First-principles data

- Cs4Sb2O5 in Cm, neutral Vac_Sb defect (site 2 of 2), 44-atom supercell, referenced to the pure elements: AM05 (remark: doubtful: it includes the strain energy of another functional's geometry) defect formation energy 6.84 eV
- MoWS2Te2, Cl_S defect (next to 1 Mo and 2 W) in a sheet, site fraction 1/12: HSE06 (remark: doubtful: it includes the strain energy of another functional's geometry) substitution energy 1.35 eV